* tetragonal Mn2Ba3S6 in I4/mmm, spin-unpolarized: BEEF-vdW calculated band gap 0.00 eV
* Ag2NiAu in P4/mmm, at 4.5 GPa: HISS+SOC calculated band gap 0.00 eV
* tetragonal SnCd4Se5 in I-4: r2SCANh calculated band gap 1.95 eV
* C7H3ClN2O2 in P-1: DD-RSH-CAM calculated band gap 5.78 eV
* SrCa3Cu4 in P3m1, -1% uniaxial strain along [1-100]: DFT-LDA calculated band gap 0.00 eV
* orthorhombic Cu3AuCa4 in Pmm2: r2SCAN meta-GGA calculated band gap 0.00 eV
* Pd4Au2Ag3 in C2/m: HSE06 hybrid DFT calculated band gap 0.00 eV
* monoclinic AgPAsN in C2, ordered C2 structure with 36% unlike-atom pairs: HSE06 hybrid DFT (remark: doubtful: the cells may differ in a second way, such as a distortion that only some of them made, so their differences needn't come from the stated change) calculated band gap 0.00 eV
* CaTa2Sb2O11 in Cm: DFT (PBEsol) calculated band gap 1.90 eV
* trigonal ordered Cd0.25Hg0.75S0.625Se0.375 in P3m1: HSE06 hybrid DFT calculated band gap 0.28 eV
* monoclinic Ag3K2CsC6 in C2/m: mTASK calculated band gap 3.91 eV
* orthorhombic ordered HgSi0.25Ge0.75 in Pmm2: HSE06 hybrid DFT calculated band gap 0.00 eV
* C28H30O2S2 in P-1, at 1.5 GPa: HSE06+D3(BJ) calculated band gap 1.33 eV
* trigonal InGeO3 in P-31m: HSE06 hybrid DFT calculated band gap 2.74 eV
* orthorhombic Al3CuPtIr in Pmm2: HSE06 hybrid DFT calculated band gap 0.00 eV
* BaSb4O6 in P4/mmm: HSEsol calculated band gap 0.00 eV
* trigonal Pt2WS4Se2 in P3m1: rev-vdW-DF2 calculated band gap 0.00 eV
* tetragonal MnHf4 in I4/m, with the lattice vectors of Ta4Mn: HSE06 hybrid DFT calculated band gap 0.00 eV
* monoclinic W6Si3C2N in P2, biaxial ε_∥ = -0.5%, (001) plane: SCAN calculated band gap 0.00 eV
* orthorhombic Cu2GeO3 in Imm2: HSE06 hybrid DFT (remark: doubtful: it relaxed to a cell whose proportions differ from the given one's by over 8%) calculated band gap 1.22 eV
* NaScS2 in R-3m, -3% uniaxial strain along [11-20]: DD-r2SCANH calculated band gap 2.80 eV
* trigonal LaHBrI in P-3m1, with the lattice vectors of YHBrI: evGW0@r2SCAN calculated band gap 5.50 eV
* TaNbPd6 in P-6m2, +1% biaxial strain in the (11-20) plane: WC calculated band gap 0.00 eV
* rhombohedral Au3AsTe3 in R3m, with the lattice vectors of Tl3AsTe3: HSE06 hybrid DFT calculated band gap 0.00 eV